Formula; Symmetry; System; Functional; Remark; Result
triclinic FeN₄; P1̄; under biaxial strain of -2% in the (001) plane; DFT (r2SCAN); -; lowest zone-center optical phonon frequency (negative if imaginary) 334.5 cm⁻¹
tetragonal ZnCuY₄; P4/mmm; -; DFT (LDA); -; average volume per atom 23.5 A^3/atom
orthorhombic AlPtLu₂; Amm2; -; BEEF-vdW; -; heat of formation -0.78 eV/atom
Ca6Se3TeS2; C2/m; -; MACE-MPA-0 (machine-learned potential); -; "polycrystalline transverse sound velocity 3.022 km/s; θ_D^el 334.1 K"
irarsite (IrAsS); P2₁3; -; hybrid DFT (HSE06); -; calculated bandgap energy 2.48 eV
orthorhombic ordered Sn₀.₁₂₅Ge₀.₂₅Si₀.₆₂₅; Pmm2; under biaxial strain of -3.6% in the (100) plane; DFT (r2SCAN); -; "d_max from Ge to its first coordination shell 2.396 Å; ε_zz (z normal to the (100) plane) 2.249 %"
orthorhombic Sr₂C₃; Pnnm; -; vdW-DF3-opt1; -; heat of formation -0.13 eV/atom
LuRhPtAu; Pmmm; on the lattice of ScRhPtAu; PET-MAD-S 1.6 (machine-learned potential); -; lowest zone-center optical phonon frequency (negative if imaginary) 118.2 cm⁻¹
orthorhombic FeWV₄; Cmmm; -; AM05; -; density of electronic states g(E) within roughly 0.2 eV on either side of the Fermi level 0.546 states/eV per atom
tetragonal PbMgCs₂S₄; I4̄2m; -; hybrid DFT (HSE06); -; "crystal density 4.171 g/cc; average nearest-neighbor distance ⟨d_NN⟩ 2.748 Å; unit-cell edge length a 8.471 Å; unit-cell parameter c 6.941 Å; mean S–neighbor distance (2 nearest neighbors) 2.513 Å"
tetragonal CdRb₂F₄; I4/mmm; -; DFT (LDA); -; "directionally averaged hole effective mass (harmonic mean) 0.937 m_e; G_VRH 18.59 GPa; VRH Young's modulus 50.06 GPa; c11 106.8 GPa; c12 19.78 GPa"
tetragonal MgBa₂S₂Br₂; I4/mmm; -; r2SCAN+D3(BJ); doubtful: it includes the strain energy of another functional's geometry; heat of formation -2.38 eV/atom